[r2SCAN+U] monoclinic strontium iron iridium oxide (Sr₃Fe₂IrO₉) (C2/m, No. 12): bandgap pressure coefficient α_P = -15.0 meV/GPa, theoretical band gap volume deformation potential = 2.35 eV, theoretical change in the smallest direct energy gap per unit volumetric strain = 2.46 eV, logarithmic volume derivative of the magnetic moment = 0.20, B = 157 GPa